r2SCAN meta-GGA predicts that the (001) surface of orthorhombic ZrGe2 (zirconium digermanide) (space group Cmcm) (outermost layer ZrGe2, subsurface ZrGe2) has a surface energy γ of 1.21 J/m².